Computed values

When Ga4AlN5 [I-4] is calculated with HSE, the volume is 11.2 Å³/atom.
We ran GGA-PBEsol on RbNaOsO4 [I-4] and found that its volume is 21.0 Å³/atom.
We ran PET-OMAD-S (machine-learned potential) on Mg4SeO3 [Pm-3m, cubic] and found that its volume is 12.6 Å³/atom.
We ran GFN1-xTB (tight binding) on Ti3S3Se2Te [P3m1, trigonal] (remark: doubtful: it relaxed to a cell whose proportions differ from the given one's by over 8%) and found that its volume is 17.9 Å³/atom.
When Al2PAs [Pmn2_1, orthorhombic] is calculated with MS-B86bl, the volume is 22.1 Å³/atom.
When LaPt4Al3 [R-3m] (+2.25% biaxial strain in the (11-20) plane) is calculated with HSE, the volume is 18.1 Å³/atom.
When Sr3In2As4 [C2/m, monoclinic] is calculated with PET-OMAD-S (machine-learned potential), the volume is 29.7 Å³/atom.
We ran GAM on V2Al [Cmcm, orthorhombic] ((010) plane strained biaxially by +2%) and found that its volume is 14.1 Å³/atom.